rock-salt zinc monoxide (space group #225) by r2SCAN -> electron effective mass for density of states calculations 0.22 m0, effective conduction band density of states (300 K) 2.6e+18 cm^-3, hole effective mass 0.95 m0, hole density-of-states effective mass 9.1 m0, N$_V$ (300 K) 6.8e+20 cm^-3, ΔE(VB1–VB2) 0.00 eV; vs measured: ZnO (P63mc): hole mass 0.59 m_e (overall value)
Ir1 Pt2 V1 (space group #40) by r2SCAN -> volume 14.4 A^3/atom